Computed values

1. Co3Ag2Ru3 (#156), using the Co3Ag2Cu3 cell parameters: PET-OMat-S (machine-learned potential) lowest zone-center optical phonon frequency (negative if imaginary) 42.01 cm^-1